Calculated properties

Formula; Symmetry; Method; Result
Mn₂As₂O₇ (manganese(II) diarsenate); C2/m; r2SCAN+U; "electron m* at 37° relative to the a axis 0.37 m_0; effective electron mass at 37° to the ab-plane normal 0.42 m_0; electron mass parallel to the b-axis 0.45 m_0"
HfNiIrAl; F-43m; r²SCAN; "first-neighbor distance r(Hf–Ir) 2.68 Å; first-neighbor distance r(Hf–Ni) 2.68 Å; first-neighbor distance r(Ni–Al) 2.68 Å"
C13H21Cl2Ir; P-1; r2SCAN+rVV10; electron effective mass m* 3.70 m_0
Sr2RhCuAl4; Amm2; r²SCAN; "interband contribution to ε2 at 3 eV 11; interband contribution to ε2 at 5 eV 5.0"
SrAg3Mn4O12; Im-3; r2SCAN+U; calculated band gap Eg 0.00 eV
C₁₄H₁₂N₆S₂; P1̄; r2SCAN+rVV10; "mean C Bader volume 9.7 Å3; mean H Bader volume 6.2 Å3; mean N Bader volume 14.7 Å3; mean S Bader volume 23.6 Å3"
C4H4CdCl2N6; C2/c; r2SCAN+rVV10 shifted to the HSE06 gap; "refractive index (589 nm, 23° from c) 1.70; RI at 589 nm (along b) 1.78; real part of the refractive index at 589 nm with the electric field 39° off the a axis 1.79"
Ag2MoO4; Cm; r²SCAN; "effective electron mass at 14° to the ab-plane normal 0.64 m_0; electron mass parallel to the b-axis 1.1 m_0; electron m* at 14° relative to the a axis 1.3 m_0"
La₃Pt₂Sn₄; C2/m; r²SCAN; absorptive part ε2 of the interband dielectric function averaged from 800 to 2500 nm 28
Cs3CaZn2F9; P-3m1; r²SCAN; "ΔE_hull 27 meV per atom; cohesive energy (E_coh) 4.09 eV per atom; crystal density 5.12 g/cm^3"
UB₄ (uranium tetraboride); P4/mbm; r²SCAN; density of states at the Fermi energy including spin-orbit interaction 0.22 per eV per atom
SbSF; Pnma; r2SCAN+rVV10; "ΔE_hull 78 meV per atom; cohesive energy (E_coh) 3.47 eV per atom; crystal density 4.99 g/cm^3; ΔEf with SOC -1.204 eV per atom"
La₂YGaC; P4/mmm; r²SCAN; "ratio of absorption cross-section to particle volume for a small sphere suspended in water at wavelengths of 400 to 700 nm 18 μm²/μm³; ratio of absorption cross-section to particle volume for a small sphere suspended in water at wavelengths of 700 to 1350 nm 5.1 μm²/μm³"
Pt5Ga2; Pnma; r²SCAN; "mean Pt Bader volume 17.0 Å3; mean Ga Bader volume 9.9 Å3"
Hf₃NiRh₂Al₃; P6̄2m; r²SCAN; calculated band gap Eg 0.00 eV
NaV₃O₆(SO₄)₂; R32; r2SCAN shifted to the HSE06 gap; "threshold energy for direct absorption of 1 per micrometer 3.93 eV; calculated blueshift of the absorption onset from the bandgap 0.46 eV; threshold energy for direct absorption of 10 per micrometer 4.36 eV; direct optical absorption coefficient α at λ = 589 nm 0.00 per μm; photovoltaic efficiency limit of a 0.5 μm film from direct optical transitions 0.3 %"
SrSb5; C2/m; r2SCAN+rVV10; "width of the energy range where the principal components of Re ε differ in sign 0.00 eV; absorptive part ε2 of the interband dielectric function averaged from 800 to 2500 nm 54"
LaRh₂SnSb; P4/nmm; r²SCAN; "mean La Bader volume 22.3 Å3; mean Rh Bader volume 21.5 Å3; mean Sn Bader volume 20.6 Å3; mean Sb Bader volume 22.5 Å3"
transjordanite (dinickel phosphide); -; r²SCAN; "number of electrons in occupied 3d states per Ni atom 8.8; barycentre of the filled part of the Ni 3d band referenced to the Fermi energy -2.71 eV; number of electrons in occupied 3p states per P atom 3.9; barycentre of the filled part of the P 3p band referenced to the Fermi energy -6.00 eV"
ScRh₄B₄; P4₂/nmc; r²SCAN; absorptive part ε2 of the interband dielectric function averaged from 800 to 2500 nm 32
Cu6ScO8Cl; Fm-3m; r²SCAN; "average Bader charge of Cu 1.22 e; average Bader charge of Sc 2.15 e; average Bader charge of Cl -0.77 e; average Bader charge of O -1.08 e"
Tl₃Dy₃HfS₈; R3̄m; r2SCAN+rVV10; "DOS effective mass md* of the conduction band 0.81 m_0; 300 K effective density of conduction-band states NC 1.8e+19 cm⁻³; energy of the next conduction band above the lowest one 0.38 eV; hole effective mass mh* 0.40 m_0; effective hole mass for density of states calculations 0.49 m_0; NV (300 K) 8.6e+18 cm⁻³"
HgCdSe₂; P3m1; r2SCAN+rVV10; "average Bader charge of Hg 0.44 e; average Bader charge of Cd 0.81 e; average Bader charge of Se -0.63 e"
RbCaH3; Pm-3m; GW (G₀W₀@r2SCAN); calculated band gap Eg 6.20 eV
ScZrAl₂; P4/mmm; r²SCAN; largest sphere-integrated spin magnetisation 0.27 Bohr magnetons
BaIrN; P42/mmc; r²SCAN; (ρλ)_max (worst transport axis) 56.5 ×10⁻¹⁶ Ω m²
NbMnB₃; Cmcm; r²SCAN; "elastic constant C11 454 GPa; elastic constant C12 115 GPa; elastic constant C13 144 GPa; elastic constant C22 550 GPa; elastic constant C23 100 GPa; elastic constant C33 607 GPa"
BaOs₂F₁₂; P1̄; r2SCAN+rVV10 shifted to the HSE06 gap; "threshold energy for direct absorption of 1 per micrometer 3.72 eV; calculated blueshift of the absorption onset from the bandgap 0.04 eV; threshold energy for direct absorption of 10 per micrometer 6.20 eV; direct optical absorption coefficient α at λ = 589 nm 0.00 per μm; photovoltaic efficiency limit of a 0.5 μm film from direct optical transitions 0.5 %"
Ba3BiRu2O9; P-3m1; r²SCAN; "number of electrons in occupied 4d states per Ru atom 5.7; barycentre of the filled part of the Ru 4d band referenced to the Fermi energy -4.25 eV; number of electrons in occupied 2p states per O atom 5.0; barycentre of the filled part of the O 2p band referenced to the Fermi energy -3.67 eV"
Ba₃Pd₄Ag₂; C2/m; r²SCAN; "interband contribution to ε2 at 3 eV 8.7; interband contribution to ε2 at 5 eV 5.0"
Gd₃Ni₁₃B₂; P6/mmm; r²SCAN; "N_5d(EF) of Gd in states/(eV·Gd atom) 0.28; N_4f(EF) of Gd in states/(eV·Gd atom) 0.016; N_3d(EF) of Ni in states/(eV·Ni atom) 0.54; N_2p(EF) of B in states/(eV·B atom) 0.19"
Ca₂Zn₆Al; P3̄m1; r²SCAN; "number of electrons in occupied 3d states per Zn atom 10; barycentre of the filled part of the Zn 3d band referenced to the Fermi energy -7.55 eV; number of electrons in occupied 3p states per Al atom 3.6; barycentre of the filled part of the Al 3p band referenced to the Fermi energy -2.51 eV"